{"formula": "cubic GaAs", "case": "point defect Ag_Ga, net spin 1 μB at charge -1 and 0 μB at charge -2", "xc": "HSE06 hybrid DFT", "remark": "such values missed their lab check", "emission linewidth at 0 K for electron capture by the -1 charge state [eV]": 0.10, "photoluminescence linewidth at 0 K for recombination of a valence-band hole with the defect in charge state -2 [eV]": 0.09}
{"formula": "V diffusion in bulk hcp Ru", "xc": "RPBE", "remark": "the same calculation in r2SCAN missed its lab check", "substitutional vanadium energy relative to the most stable vanadium state there [eV]": 0.00, "energy of substitutional V paired with an Ru-site vacancy, relative to the lowest-energy V state there [eV]": 2.64}
{"formula": "Si–Si bond breaking by F⁻ attack on SiF3-SiH(SiH3)2 in water (cluster model for Si)", "case": "3 further explicit waters, etchant at 1 mol/L, an alternative to the lowest path found, associative path", "xc": "ωB97M-V/SMD//B3LYP-D4", "remark": "this method missed its lab check; rough, as a constrained structure stands in for a saddle", "Gibbs free energy barrier at 25 °C (largest rise from the reactants or any preceding minimum) [kJ/mol]": 58.6}
{"formula": "monoclinic Ga2O3", "case": "Zn_Ga–S_O complex, charge 0, spin 1/2, on the Ga site with 4 O at a mean 1.84 Å and the O site with 3 Ga at a mean 1.91 Å, about Cs symmetry, nucleus: O with 4 Ga at 1.88 to 2.10 Å, 2.96 Å from the atom with the most spin, mean of 2 alike", "xc": "HSE06 hybrid DFT", "remark": "this charge is never the stable one", "isotropic ¹⁷O HFCC [MHz]": -3.55, "¹⁷O anisotropic hfi parameter (A∥ − a)/2 [MHz]": -3.48, "C_Q(¹⁷O) [MHz]": -2.65, "asymmetry of the EFG tensor": 0.14, "Voronoi spin population of the atom [electrons]": 0.019, "site-projected net spin of s character (PAW sphere) [electrons]": 0.001}
{"formula": "gaseous Cr(C6H6)(CO)3", "case": "name: (benzene)tricarbonylchromium", "xc": "binary-encounter-Bethe (BEB) theory on Hartree-Fock orbitals with an ωB97M-V threshold", "remark": "not checked against measurements; its ionization threshold is unsure", "maximum total EI cross section [Å²]": 23.4, "incident electron energy at maximum ionization cross section [eV]": 87}
{"formula": "tetragonal P42/nmc ZrO2 with Y and V substituting 6.25% and 6.25% of the cations, respectively", "case": "stress-free, one quasi-random Zr28Y2V2O64 cell", "xc": "r²SCAN+rVV10", "V per cation [Å³]": 33.83}
{"formula": "wurtzite ZnO", "sg": "P63mc, #186", "case": "S_O–Ag_Zn complex, charge 0, spin 1/2, about C3v symmetry, nucleus: O with 4 Zn at 2.01 to 2.02 Å, 2.67 Å from the atom with the most spin", "xc": "DD-PBE0 on HSE06 geometries", "isotropic ¹⁷O HFCC [MHz]": -22.2, "¹⁷O anisotropic hfi parameter (A∥ − a)/2 [MHz]": -4.84, "C_Q(¹⁷O) [MHz]": -0.69, "Voronoi spin population of the atom [electrons]": 0.031}
{"formula": "aqueous oxidation of the Si-H bond of Si(SiH3)2(OH)-H (a cluster model of silicon) by H2O2 with HCl", "case": "3 further explicit waters, etchant at 1 mol/L, its parts already together, multistep oxidation", "xc": "B3LYP-D4/C-PCM", "remark": "this method missed its lab check", "rise in G at 25 °C evaluated between the same two points as the ωB97M-V barrier [kJ/mol]": 94.0}
{"formula": "Al7BN8", "sg": "Cm", "case": "Mn on B's site, an ordered alloy", "xc": "r²SCAN with HSE06 band edges", "remark": "this method missed its lab check on levels", "zero-phonon line for electron capture in charge state 0 [eV]": 2.78, "relaxation energy for electron capture in charge state 0 [eV]": 0.76, "average phonon energy ⟨ħω⟩ for electron trapping at a defect of charge 0 [meV]": 85, "lower limit of the Huang-Rhys parameter for electron capture at q = 0": 8.9, "classical barrier for nonradiative electron capture in the 0 charge state [eV]": 1.35, "emission linewidth at room temperature for electron capture by the 0 charge state [eV]": 0.62}
{"formula": "bixbyite In2O3", "sg": "Ia-3", "case": "Co on In's site, on the In site with 6 O neighbours at a mean 2.18 Å, net spin 1 μB at charge +1 and 2 μB at charge 0, in a metastable form at charge 0", "xc": "HISS", "remark": "a lower electronic state was found; the host also self-traps holes; such values missed their lab check", "vertical optical emission energy, defect to valence band, charge 0 before capture [eV]": 0.26, "vertical absorption energy for exciting a valence band electron to the defect at charge +1 [eV]": 2.41}
{"formula": "β-Si3N4", "case": "P_Si–Mg_Si complex, charge +1, spin 1, about C1 symmetry, nucleus: Si with 4 N at 1.71 to 1.74 Å, 1.74 Å from the atom with the most spin", "xc": "HSE06 hybrid DFT", "remark": "the isotropic part lacks core polarization", "A_iso(²⁹Si) [MHz]": 13.9, "anisotropic part b of the silicon-29 hyperfine interaction (where A∥ = a + 2b) [MHz]": 0.16}
{"formula": "amorphous InZnO_x (In/Zn = 5/1)", "case": "O atom (bonded to 4 In at 2.07 to 2.23 Å), defect-free, quenched sample 3", "xc": "r2SCAN meta-GGA", "remark": "such values missed their lab check; a learned potential made the glass; the sign means little, as η is near 1", "¹⁷O quadrupole coupling constant (C_Q) [MHz]": -1.48, "asymmetry η_Q of the quadrupole coupling tensor": 0.94}